Computed values

Formula & Space group & Case & Functional & Remark & Result \\
\hline
monoclinic HfO2 & - & complex of an interstitial H atom and C replacing O, on the O site with 3 Hf neighbours at a mean 2.08 Å, net spin 0 μB at charge +3 and 1 μB at charge +2, in a metastable form at charge +3 & DD-r2SCAN & it has rearranged away from the named sites; one charge is never the lowest (negative U); one vibration describes it poorly; such values missed their lab check & Huang–Rhys factor for lattice relaxation after the charge-state change +2 → +3, evaluated in charge state +3 33; effective phonon energy ħΩ in charge state +3, along the +3/+2 configuration coordinate 63 meV; effective phonon energy ħΩ in charge state +2, along the +3/+2 configuration coordinate 40 meV \\
amorphous InGaZnO4 of low density (4.75 g/cm³) & - & In atom (neighbours O at 2.09, 2.16, 2.19 and 2.27 Å; H at 1.79 Å; nearest metal Ga at 2.99 Å; 1.79 Å from the defect) at an O vacancy holding two H (charge 0; as two H on metals; the missing O was bonded to 2 In, 1 Ga and 1 Zn; nearest metals In at 2.0 Å, Ga at 2.3 Å, In at 2.5 Å, Zn at 2.5 Å and Zn at 3.4 Å) & HSE06 on r2SCAN geometries & such values missed their lab check, which had only other elements; a learned potential made the glass & C_Q (e²qQ/h) of ¹¹⁵In 197 MHz; η (EFG) 0.71 \\
O vacancy decorated with 2 F atoms near the amorphous HfO2/amorphous InGa3Zn2O8 interface & - & 5.8 Å into the amorphous HfO2 from interface 1 & DFT-r2SCAN & one site in one model; a lower structure may be missing; not checked against measurements & E_B (bound if positive) relative to 2 separate interstitial F atoms at 4.0 Å in a-HfO2, for E_F = E_VBM(a-InGa3Zn2O8) -0.65 eV; E_bind (>0 if bound) with respect to 2 separate F_i at 4.0 Å inside a-HfO2, E_F at the a-InGa3Zn2O8 mid-gap 1.50 eV; binding energy, positive = bound, referenced to 2 separate F interstitial atoms 4.0 Å into the amorphous HfO2, at E_F = E_C(a-InGa3Zn2O8) 1.50 eV \\
α-cristobalite SiO2(101) with 4.9 Q³ silanols/nm² & - & Cl atom (in Cl2H2NSi; bonded to Si; one of 2 alike) of the adsorbed product of the step O-SiCl3* + NH3 → O-SiCl2(NH2)* + HCl (earlier: SiCl4 binds at O-H and loses Cl as HCl), coverage 0.61 per nm² & r2SCAN ΔSCF on r2SCAN+rVV10 geometries & its lab check passed, but had no case like this; the product may have lower forms & E_B(Cl 2p3/2) (adsorbate-free surface E_vac = 0, calibrated to one experimental line) 205.85 eV \\
the aqueous cleavage of the Sn-O bond of Sn(OH)3-OGa(OH)2(H2O) (a cluster model of an oxide of In, Ga, Zn or Sn, such as IGZO or ITO) by H3PO4 & - & 3 further explicit waters, etchant at 1 mol/L, a path on which the metal first binds the new group & ωB97M-V/SMD//B3LYP-D4 & this method missed its lab check; includes the metal's uptake of water; the metal may hold too few waters; forms with a further bridge, which can be much lower, were left out & Gibbs free energy of the third intermediate (bond intact, new non-water ligand on the metal) relative to the separated reactants at 25 °C -84.6 kJ/mol; Gibbs free energy of the product complex relative to the separated reactants at 25 °C -34.9 kJ/mol \\
Cu & Fm-3m & in tension along [100], other stresses relaxed & DFT-r2SCAN & - & Cauchy stress at 1% tensile strain 0.87 GPa; Cauchy stress at 2.5% tensile strain 2.30 GPa; Cauchy stress at 5% tensile strain 4.92 GPa; Cauchy stress at 7.5% tensile strain 7.72 GPa \\
bare TiN(100) compared with a-Si3N4 terminated by 4.3 NH2 and 4.3 NH groups per nm² & - & initial uptake of bis(ethylcyclopentadienyl)ruthenium after the inhibitor butyltrihydroxysilane (100 Pa; a layer with a one-molecule gap in each cell wherever it stays), precursor at 10 Pa & transition-state theory on rev-vdW-DF2//r2SCAN+rVV10 (no better than guessing on published processes) & this method missed its lab check on sticking probabilities; first steps on ideal surfaces, not a film's selectivity; one patch of a glass that a learned potential made; the limits are for a further step that takes 1 s or no time; the slab has a lower form; this approach missed its lab check on selectivity; uptake on Si3N4 may be too high; uptake on TiN(100) may be too low & lower bound on log₁₀(r_TiN(100)/r_Si3N4) at 150 °C -54.6; upper limit of lg(R_TiN(100)/R_Si3N4) at T = 150 °C -51.7 \\
elementary step *SiClOC(CH3)(CHC(CH3)(O)) → *acac + *SiCl over Si-terminated RhSi(011) (MnP-type cell with b < a < c) & - & acac: acetylacetonate & harmonic transition-state theory on r2SCAN+rVV10//rev-vdW-DF2 & the same calculation in rev-vdW-DF2 missed its lab check on barriers & log10(k_f/s⁻¹) at 200 °C -1.6; log10(k_f/s⁻¹) at 300 °C 1.2; log10(k_f/s⁻¹) at 400 °C 3.3; log10 k_b (s⁻¹ per site, unit coverages) at 300 °C 10.0 \\
the gas-phase reaction Al(CH3CH(CH2)CH3)2Cl → AlH(CH3CH(CH2)CH3)Cl + CH3C(CH2)CH3 & - & - & RPBE//PBE0-D3(BJ) & the same calculation in ωB97M-V missed its lab check & ΔH_298K of reaction 71.8 kJ/mol \\
SiBr3Cl adsorbate on a Mo/Si-terminated (110) slab of tetragonal MoSi2 & - & - & RPBE//rev-vdW-DF2 & the same calculation in rev-vdW-DF2 missed its lab check & binding energy to the surface (negative if bound) -0.93 eV; formation energy relative to HCl(g), SiH4(g), HBr(g) and H2(g) -3.58 eV \\
outward C diffusion at stepped Mo(321) & - & 1.8 C atoms/nm², from its most stable site up to 2.15 Å deep to that on the surface & rev-vdW-DF2 + harmonic transition-state theory & - & log10 k (k in s⁻¹) at 200 °C 2.0; log10 k (k in s⁻¹) at 300 °C 4.0; log10 k (k in s⁻¹) at 400 °C 5.4 \\
cubic ZnTe & - & Co replacing Zn, in the growth that favours it most, with chemical potentials relative to the elements of 0 eV for Co and -0.76 eV for Zn & r2SCAN+rVV10 with HSE06 band edges & not checked against measurements & formation energy at the VBM for charge state 0 0.38 eV; formation energy at the VBM for charge state -1 1.80 eV; formation energy at the VBM for charge state -2 4.83 eV; energy of defect formation with the Fermi level at the gap centre 0.38 eV \\
amorphous In-Ga-Zn oxide (In:Ga:Zn = 1:1:2) & - & Zn atom (bonded to 4 O; 3.42 Å from the defect) at an O vacancy (charge 0; the missing O was bonded to 2 Ga and 1 Zn; nearest metals Ga at 1.4 Å, Ga at 1.4 Å, Zn at 2.1 Å, In at 3.1 Å and Zn at 3.2 Å) & LAK on r2SCAN geometries & such values missed their lab check; a learned potential made the glass & ⁶⁷Zn quadrupolar coupling constant C_Q -18.6 MHz \\
4H-SiC & - & complex of a vacant C site and F replacing C, 4H polytype, charge +2, spin 1/2, on the quasi-cubic site of C and the quasi-cubic site of C, about C1 symmetry, nucleus: Si with 2 C at 2.01 to 2.04 Å and 3 Si at 2.35 to 2.65 Å, 2.65 Å from the atom with the most spin & DFT-HSE06 & - & site spin magnetisation (Voronoi-cell integration) 0.100 electrons; s-orbital spin population in the atom's PAW sphere -0.010 electrons; integrated p spin density inside the atomic PAW sphere 0.002 electrons; d-orbital spin population in the atom's PAW sphere 0.028 electrons \\
adsorbate-free Ir(111) & - & surface Ir atom (bonded to H and 9 Ir; level with the adsorbate-free surface's top heavy atom; one of 2 alike) beside reacted SiH3Cl (split into ClSi (on Ir) and 3 × H (on Ir)), coverage 0.98 per nm² & RPBE ΔSCF on r2SCAN+rVV10 geometries & its lab check passed, but had no case like this; other products may be lower & BE(Ir 4f7/2) relative to the Fermi edge with single-line experimental calibration 60.36 eV; Ir 4f7/2 binding energy shift relative to the substrate peak -0.45 eV \\
bare Co(0001) & - & reaction Mo(MeCp)(CO)2(NO) → Mo(MeCp)(CO)2* + NO* (Mo(MeCp)(CO)2(NO) = dicarbonyl(methylcyclopentadienyl)(nitrosyl)molybdenum), 0.84 nm² cell & optB88-vdW//r2SCAN+rVV10 & not checked against measurements; other bonds change too & adsorbed-product state energy with respect to the isolated reactants -3.15 eV \\
a-Al2O3 with a surface OH coverage of 7.2 per nm² & - & reaction O-[C4H12NSi]* + HfCl4 → O-HfCl3* + [C4H12NSi]Cl at a full inhibitor layer of bis(dimethylamino)dimethylsilane (bound by SiMe2(NMe2)2 + H* → SiC4H12N* + C2H7N; 1.8 per nm²), 1.11 nm² cell, gas at 10 Pa & transition-state theory on r2SCAN+rVV10 & not checked against measurements; an unconfirmed saddle; one patch of a glass that a learned potential made; the separated products may be too high; the slab has a lower form; with estimated vibrations & log10 of the net turnover frequency in s⁻¹ at 150 °C, neglecting competing reactions -12.3; log10 of the net turnover frequency in s⁻¹ at 250 °C, neglecting competing reactions -8.8; log10 of the net turnover frequency in s⁻¹ at 350 °C, neglecting competing reactions -7.7 \\
wurtzite GaN with Lu on 33.3% of the cation sites & - & (0001) film at -1% biaxial strain, one quasi-random Ga32Lu16N48 cell & DFT-r2SCAN & not checked against measurements & lattice parameter a 3.331 Å; c lattice parameter 5.335 Å \\
isolated slab with 5 metal-atom layers built from bulk P42/nmc Hf0.5Zr0.5O2 in the (101) orientation & - & indexed on a 3.6 × 3.6 × 5.2 Å cell, Hf and Zr in alternate planes, with 2 × (O replaced by NH) on each face per 45 Å² cell & r2SCAN+rVV10 & not checked against measurements; sensitive to the arrangement of H & average bond length in cation layer 1 from the surface with the higher vacuum level 2.182 Å; average bond length in cation layer 2 from the surface with the higher vacuum level 2.156 Å; average bond length in cation layer 3 from the surface with the higher vacuum level 2.157 Å; average bond length in cation layer 4 from the surface with the higher vacuum level 2.157 Å; average bond length in cation layer 5 from the surface with the higher vacuum level 2.184 Å \\
amorphous In-Ga-Zn oxide (In:Ga:Zn = 3:1:2) & - & Zn atom (bonded to 5 O at 1.96 to 2.21 Å), defect-free, quenched sample 4 & DFT-r2SCAN & such values missed their lab check; a learned potential made the glass & ⁶⁷Zn quadrupolar coupling constant C_Q -20.5 MHz; η (EFG) 0.22 \\
half-Heusler MgAuSn & F-43m & r2SCAN structure & r2SCAN + Boltzmann transport with a constant relaxation time & this method missed its lab check on Hall coefficients for a constant mean free path & ordinary Hall coefficient for ω_cτ ≪ 1 at 295 K (R_H < 0 for electrons) 2.61 ×10⁻¹⁰ m³/C \\
amorphous In-Ga-Zn oxide (In:Ga:Zn = 5:1:6) & - & Zn atom (neighbours O at 1.91, 1.94, 1.96 and 2.37 Å; nearest metal Zn at 2.72 Å; 3.84 Å from the defect) at an O vacancy holding one H (charge 0; as H on metal; the missing O was bonded to 3 In and 1 Zn; nearest metals Zn at 1.9 Å, In at 2.5 Å, Zn at 2.6 Å, In at 2.6 Å and In at 2.8 Å) & HSE06 on r2SCAN geometries & a learned potential made the glass; the structure isn't a minimum in HSE06; it may ionize in a larger cell; this form is never the stable one in HSE06 & s-orbital spin population in the atom's PAW sphere 0.027 electrons; p component of the local spin magnetization in the PAW sphere 0.023 electrons; d-projected spin population within the atomic PAW sphere 0.008 electrons \\
CH3CC adsorbate on Ru(10-15) & - & - & rev-vdW-DF2 & this method missed its lab check & formation energy relative to CH4(g) and H2(g) 1.69 eV \\
NH3-assisted hydrolysis of the Si–N bond in the silicon nitride cluster model Si(NH2)2F-NHSiH3 in aqueous solution & - & 3 further explicit waters, etchant at 1 mol/L, associative path & r2SCAN-D4/SMD//B3LYP-D4 & this method missed its lab check; probably overstates the barrier, as another protonated group would leave first; another path, with a much lower barrier, may be taken instead; ωB97M-V's Si-N barriers are far below those from measured etch rates & largest free energy barrier at 25 °C measured from the reactants or any preceding minimum 45.8 kJ/mol; common logarithm of the transition-state theory (TST) rate per bond per second in 1 molar etchant at 25 °C 4.8 \\